Simulation summary

crystal & space group & case & method & result \\
\hline
CaVO3 & C2/m & (021) surface, ending in 2 O over O & r2SCAN meta-GGA & specific surface energy 1.1 J/m² \\
MoInO4(001) & P21/c, #14 & terminated by O over O and Mo, from the bulk band edges & r2SCAN+U & electron affinity (EA) 5.1 eV \\
BaYAgTe3 & Cmcm & - & r2SCAN+rVV10 & formation energy -1.5 eV per atom \\
SnCd2SiP4 & I-4, #82 & substitutional Sb on the Sn site, at the chemical potential limit most favorable to the defect & r2SCAN with HSE06 band edges & formation energy E_f of the defect with charge +1 for a Fermi level at the top of the valence band 0.04 eV; formation energy E_f of the defect with charge 0 for a Fermi level at the top of the valence band 1.45 eV; formation energy E_f of the defect with charge -1 for a Fermi level at the top of the valence band 3.17 eV \\